Calculated properties

Calculations on Cd5PbS3Se3 (space group P3m1) with r²SCAN+D3(BJ) yield an energy of formation of -0.70 eV/atom. Calculations on In3AlRh2Cu2Fe4Hf4 (space group No. 42) ((001) in-plane biaxial strain of -0.5%) with r²SCAN yield a density of states within about 0.4 eV of the Fermi level of 0.635 states/eV per atom, a spin polarisation near the Fermi level of -9.32 % and a largest spin moment on one atom of 2.147 μB. Calculations on EuLi2GeS4 (space group No. 121) with M05-2X yield a largest spin moment on one atom of 6.870 μB. Calculations on C10H6F6N2O2 (space group P-1) (at 4 GPa) with rVV10 yield a theoretical smallest direct gap of 2.873 eV. With PET-OMAD-S (machine-learned potential), we obtain for NbLi2F6 (space group No. 162) a bulk modulus of 59 GPa. With mTASK, we obtain for AuInGeSe2S2 (space group C2) (+1.6% uniaxial strain along [100]) a theoretical smallest direct gap of 1.868 eV. With PBEsol, we obtain for Ag2Ba3Sb4 (space group No. 12) an energy of formation of -0.73 eV/atom. With rSCAN, we obtain for BiFeO3 (space group P4mm) a net moment of 0.00 μB/atom. In experiments on BiFeO3 (perovskite), the saturation moment per atom is 0.01 μB (in a saturating field, 5 K, weak ferromagnetism of canted antiferromagnet, epitaxial film, SQUID magnetometry).